Mg4In5Ga, (001) film, about 14 Å thick (on the ordered crystal's own axes), with Pb for the outermost In by PBEsol → work function 3.82 eV
tetragonal In3AuZr4 (110) surface in P4/mmm, no. 123, thickness t = 11.0 Å by PBEsol → work function 3.92 eV
hexagonal Cr6ScGe6 (10-11) surface in P6/mmm, no. 191, thickness t = 11.5 Å by HISS (remark: doubtful: the cells may be in different spin or electronic states, so their differences needn't come from the stated change) → work function 4.50 eV
tetragonal Pt7Hf (100) surface in I4/mmm, no. 139, thickness t = 7.9 Å by r²SCAN → work function 5.14 eV
tetragonal Ti3Ge2 (100) surface in P4/mbm, no. 127, thickness t = 13.5 Å by optB86b-vdW → work function 4.05 eV
La3CoAl3Si2 in P-62m, (10-10) surface, 18.4 Å film by LDA → work function 2.93 eV
rhombohedral Ca5Sr3 (11-20) surface in R-3m, no. 166, thickness t = 4.0 Å by optB88-vdW → work function 2.64 eV
monoclinic AgSbTe2 (010) surface in C2/m, no. 12, thickness t = 6.5 Å by HSE06 (remark: doubtful) → work function 4.73 eV
rhombohedral InCuAgPd2 (11-20) surface in R3m, no. 160, thickness t = 7.2 Å by N12 → work function 4.01 eV
hexagonal InHf4MgN2 (11-20) surface in P-6m2, no. 187, thickness t = 4.8 Å by r²SCAN → work function 3.56 eV
cubic AlPt3 (311) surface in Pm-3m, no. 221, thickness t = 4.7 Å by r2SCAN+rVV10 → work function 5.26 eV
tetragonal Au5Ti3 (110) surface in P4/mmm, no. 123, thickness t = 7.2 Å by HSE06 (remark: doubtful) → work function 4.38 eV
tetragonal Cu5Pd4 (110) surface in I4/mmm, no. 139, thickness t = 11.3 Å by r2SCAN+D3(BJ) → work function 4.79 eV
TaW in P-1, (100) surface, 10.5 Å film by LDA → work function 4.19 eV
Sc5Sb4S in I4/mmm, (001) surface, 14.2 Å film by r2SCAN+D3(BJ)-ATM+SOC → work function 4.02 eV
tetragonal AlGa2 (001) surface in P4/mmm, no. 123, thickness t = 12.2 Å by HSE06 (remark: doubtful: the k-mesh, or the interpolation on it, may be too coarse) → work function 4.48 eV
Sc3Ru2Au in P4/mmm, (110) surface, 9.2 Å film by r2SCAN+SOC → work function 4.03 eV
Zr3Ti2Zn in P4/mmm, (110) surface, 8.6 Å film by r²SCAN → work function 3.96 eV
hexagonal SnRh2Ba (10-10) surface in P63/mmc, no. 194, thickness t = 11.8 Å by HISS → work function 3.08 eV
orthorhombic GaPdMg (100) surface in Pnma, no. 62, thickness t = 11.6 Å by r²SCAN → work function 3.77 eV
tetragonal Ni2Zr2Sb (101) surface in P4/mbm, no. 127, thickness t = 9.6 Å by PBEsol → work function 3.56 eV
InAu2Y, (11-20)-oriented slab, ca. 9 Å thick, in the ordered crystal's own setting, outermost Au sites occupied by Cu by PBEsol → work function 3.86 eV
Sc4ZrZn in P4/mmm, (110) surface, 4.5 Å film by r²SCAN → work function 3.14 eV
CrN in I4/m, (110) surface, 15.9 Å film by PBEsol → work function 4.84 eV
orthorhombic PtMg2Sr (001) surface in Cmcm, no. 63, thickness t = 8.1 Å by PBEsol → work function 3.19 eV
trigonal Ga2Au2MgSr (10-10) surface in P-3m1, no. 164, thickness t = 7.7 Å by r²SCAN → work function 3.41 eV
Ga3ZnLa, (100)-oriented slab, ca. 9 Å thick, outermost gallium exchanged for aluminum by r²SCAN → work function 4.12 eV
hexagonal CuFe3Sc2 (10-10) surface in P63/mmc, no. 194, thickness t = 12.5 Å by HSE06 → work function 3.21 eV
trigonal Bi2Hg (10-10) surface in P-3m1, no. 164, thickness t = 3.9 Å by HISS+SOC (remark: doubtful) → work function 4.28 eV
V3Rh7 in C2/m, (110) surface, 14.5 Å film by r2SCAN+rVV10 → work function 4.71 eV
trigonal Mg2B (11-20) surface in P-3m1, no. 164, thickness t = 6.3 Å by PBEsol → work function 3.66 eV
NiIn6Bi2 in P-62m, (10-10) surface, 20.6 Å film by PBEsol → work function 4.15 eV